DFT results

At the AM05 level, tetragonal Al8Si (I4/mmm, no. 139) shows a density of states within about 0.2 eV of the Fermi energy of 0.406 states/eV per atom.

According to optB88-vdW, rhombohedral CoMoF6 (R-3, no. 148) (remark: not the ground state) has a density of states within about 0.2 eV of the Fermi energy of 1.565 states/eV per atom, a spin polarization near the Fermi level of 16.40 % and a largest local spin magnetic moment μ_spin of 2.323 μB.

At the DFT (LDA) level, Ta4NbN5 (P-6m2) shows a density of states within about 0.2 eV of the Fermi energy of 0.050 states/eV per atom.

According to DFT-HSE06, hexagonal IrZnGa (P-62m, no. 189) has a density of states within about 0.2 eV of the Fermi energy of 0.307 states/eV per atom.

At the DFT-PBEsol level, Ta2WZrC4 (Cmmm) shows a density of states within about 0.2 eV of the Fermi energy of 0.300 states/eV per atom, a shear modulus (VRH average) of 223.1 GPa, an isotropic Young's modulus in the Voigt–Reuss–Hill (VRH) scheme of 545.9 GPa, a Poisson's ratio (Hill) of 0.223, a polycrystalline longitudinal sound velocity of 6.993 km/s and a polycrystalline transverse sound velocity of 4.174 km/s.

According to SOGGA11, VN2S6 (R3) (+2.25% biaxial strain in the (0001) plane) has a density of states within about 0.2 eV of the Fermi energy of 0.374 states/eV per atom.

At the vdW-DF3-opt1 level, trigonal ordered Hf1.5Zr0.5NS (P3m1, no. 156) shows a density of states within about 0.2 eV of the Fermi energy of 0.396 states/eV per atom.

According to r²SCAN+SOC, tetragonal Fe4Ni5 (I4/mmm, no. 139) has a density of states within about 0.2 eV of the Fermi energy of 0.889 states/eV per atom, a largest local spin magnetic moment μ_spin of 2.999 μB and a maximum absolute m_orb over all atomic sites of 0.050 μB.